{"compound": "low-cristobalite SiO₂(101) (single-silanol coverage: 4.9 nm⁻²)", "system": "those unreacted O-H bonds that were held in place (4 per cell) around the step Mg-O-H* + Hf(NMe2)4 → Mg-O-Hf(NMe2)3* + HNMe2 (earlier: MgCp2 binds at O-H and loses Cp as CpH, then H2O replaces the grafted group's Cp with OH, releasing CpH), slab model with a cell area of 1.6 nm²", "method": "finite-field PBEsol", "remark": "not checked against measurements; other bonds also changed, which the equation doesn't show; each bond is taken as a local mode", "summed infrared intensity of their stretches (before the step, field normal to the surface) [km/mol]": 22}
{"compound": "AlN(10-10), with one NH2 on each top Al and one H on each top N", "system": "those unreacted N-H bonds that were held in place (12 per cell) around the step N-H* + SiMe3(NMe2) → N-SiMe3* + HNMe2, 0.9 nm² cell", "method": "finite-field PBEsol", "remark": "not checked against measurements; the product may have lower forms; each bond is taken as a local mode", "summed infrared intensity of their stretches (after the step, field normal to the surface) [km/mol]": 95}
{"compound": "hydroxylated (1̄11)-oriented monoclinic HfO₂ surface with 2.3 × 10¹⁴ terminal and 2.3 × 10¹⁴ bridging OH per cm²", "system": "those unreacted O-H bonds that were held in place (3 per cell) around the step O-H* + MoO2Cl2 → O-MoO2Cl* + HCl, slab model with a cell area of 1.3 nm²", "method": "finite-field PBEsol", "remark": "not checked against measurements; each bond is taken as a local mode", "summed infrared intensity of their stretches (before the step, field normal to the surface) [km/mol]": 62}